mBEEF gives Ni3AgCu2Al8 (Pm, #6) (remark: doubtful: it includes the strain energy of another functional's geometry) an energy of mixing from Ag2CuAl4 and Ni2CuAl4 in the R3m structure of 17.98 meV/atom.